Calculated properties

formula & symmetry & theory & result \\
\hline
MgSnF6 & Fm-3m & PET-MAD-S 1.6 (machine-learned potential) & mean atomic volume 15.3 Å³/atom \\
Al2Ge2O7 & C2/m & r2SCAN+D3(BJ) & conduction-band effective mass 0.36 m_e \\
WRu$_{3}$ & P6$_{3}$/mmc & GGA-PBEsol & mean atomic volume 13.9 Å³/atom \\
In3Ga2As4Bi & R3m & PET-OMAD-S (machine-learned potential) & isotropic shear modulus μ (Hill approximation) 20.37 GPa; Young's modulus (Voigt–Reuss–Hill average) 53.79 GPa; elastic stiffness coefficient c$_{11}$ 76.39 GPa; elastic stiffness coefficient c$_{12}$ 35.41 GPa; elastic stiffness coefficient c$_{13}$ 32.65 GPa; elastic stiffness coefficient c$_{33}$ 96.76 GPa \\